First-principles data

When a layer of atomic O on the Si-terminated PtSi(011) surface (axes b < a < c, 10.1 O atoms/nm²) is calculated with RPBE on rescaled rev-vdW-DF2 geometries (remark: the same calculation in rev-vdW-DF2 missed its lab check on pure metals; metastable, as a structure with a displaced host atom lies over 1 eV lower), the mean adsorption energy per O atom (O taken from gaseous H2O minus H2, negative if exothermic) is 0.57 eV.
When a layer of atomic O on the Ni-terminated δ-Ni2Si(100) surface (axes b < a < c, 5.7 O atoms/nm²) is calculated with RPBE on rescaled rev-vdW-DF2 geometries (remark: the same calculation in rev-vdW-DF2 missed its lab check on pure metals; the clean slab may be magnetic; metastable, as a structure with a displaced host atom lies lower), the mean adsorption energy per O atom (O taken from gaseous H2O minus H2, negative if exothermic) is 0.11 eV.
When a layer of atomic O on the Al/Ni-terminated NiAl(110) surface (10.0 O/nm²) is calculated with r2SCAN+rVV10 on rescaled rev-vdW-DF2 geometries (remark: the same calculation in rev-vdW-DF2 missed its lab check on pure metals), the mean adsorption energy per O atom (O taken from gaseous H2O minus H2, negative if exothermic) is -1.16 eV.
We ran RPBE on rescaled rev-vdW-DF2 geometries on a layer of atomic O on the Ni/Si-terminated NiSi(111) surface (axes b < a < c, 5.2 O atoms/nm²) (remark: the same calculation in rev-vdW-DF2 missed its lab check on pure metals; the layer reconstructs the surface, and other reconstructions may be lower) and found that its mean adsorption energy per O atom (O taken from gaseous H2O minus H2, negative if exothermic) is -0.79 eV.